First-principles data

RhZrTe$_4$ (space group P2/m, monoclinic) was studied in r2SCAN+rVV10, where its E$_f$ equals -0.6 eV/atom. HfRu$_5$Cu$_2$ (space group Pma2, orthorhombic) was studied in DFT-r2SCAN (remark: the magnetic order is undecided), where its maximum atomic magnetic moment μ$_{max}$ equals 0.47 μ_B, its spontaneous magnetization equals 0.06 T, its magnitude of the spin polarisation P at the Fermi energy equals 5 % and its energy of the lowest non-ferromagnetic order relative to the ferromagnetic state equals 0.0 meV per magnetic atom. Within the learned potential PET-MAD, at its own relaxed structure and not DFT's, Y$_2$Ta$_2$N$_5$ (space group Cmcm, orthorhombic) is found to have a MLIP-relaxed volume of 12.49 Å^3/atom, a formation energy from a machine learning potential at its own optimized geometries of -1.602 eV/atom and a ΔE$_{MLIP}$ vs. competing phases (all phases MLIP-relaxed) of 54 meV per atom. FeRhAl2 (space group P4/mmm) was studied in revTPSS (remark: the magnetic order is undecided), where its maximum atomic magnetic moment μ$_{max}$ equals 0.54 μ_B, its spontaneous magnetization equals 0.11 T, its magnitude of the spin polarisation P at the Fermi energy equals 68 % and its energy of the lowest non-ferromagnetic order relative to the ferromagnetic state equals 4 meV per magnetic atom. Mn$_5$As$_4$ (space group Cmc2$_1$, orthorhombic) was studied in DFT-r2SCAN, where its net magnetic moment μ equals 0.4 μ_B/atom. Ba2SrNb2As4 (space group C2/m) was studied in DFT-r2SCAN, where its D$_{calc}$ equals 5.41 g/cm3, its energy of cohesion equals 4.39 eV/atom and its DOS at the Fermi level equals 0.457 per eV per atom. Li$_2$Mn$_3$SiO$_6$ (space group P31m, trigonal) was studied in r2SCAN+U, where its D$_{calc}$ equals 3.53 g/cm3. Within r2SCAN+rVV10, Zn3O2(CO3) (space group C2) (no spin) is found to have a D$_{calc}$ of 5.18 g/cm3 and an energy of cohesion of 4.54 eV/atom.